Calculated properties

SCAN+rVV10 gives orthorhombic Sr2Ru4GaGeAs2 (space group Amm2) an average DOS within approximately ±0.4 eV of the Fermi level of 0.458 states/eV per atom.
rVV10 gives monoclinic silicon ditelluride (space group P21/c) a theoretical bandgap energy of 0.34 eV.